Calculated properties

## half-Heusler HfPtGe, ε_[001] = +3.6%, uniaxial
GGA-PBEsol results
minimum optical phonon frequency ω_min at the Γ point (imaginary modes negative): 159.2 cm-1
κl,avg (300 K): 16.49 W/(m K)
κ_lat ⊥ c at room temperature: 16.67 W/(m K)
lattice contribution to the c-axis thermal conductivity at room temperature: 16.14 W/(m K)
isotropic average of the lattice thermal conductivity tensor at room temperature in the absence of isotopic disorder: 17.00 W/(m K)

## SnB2TiS6 (R-3), (0001) in-plane biaxial strain of -0.5%
TM results
E(ε) − E(0): 0.622 meV/atom
mean in-plane stress σ∥ (positive = tensile): -0.506 GPa

## hcp Al (P63/mmc)
HSE results
mean density of states in a window of roughly ±0.4 eV centred on EF: 0.367 states/eV per atom

## Sn2Si2CGe3 (Amm2)
HSE results
atomic volume: 21.8 Å³/atom